optB88-vdW run on orthorhombic intermetallic Cu5Al6 [Immm], constrained to the Pt5Al6 lattice finished: calculated electronic band gap = 0.00 eV
PBEsol run on tetragonal zirconium niobium germanide ZrNbGe [P4/nmm] finished: average volume per atom = 18.2 Å³/atom